Calculated properties

formula & space group & method & result \\
\hline
monoclinic Li1 O2 V1 & C2/m & DFT (r2SCAN) & average spin moment per V atom including induced moments 1.84 μB \\
cubic Ba2 O6 Rh1 Zr1 & Fm-3m & DFT (r2SCAN) & average spin moment per Rh atom including induced moments 1 μB \\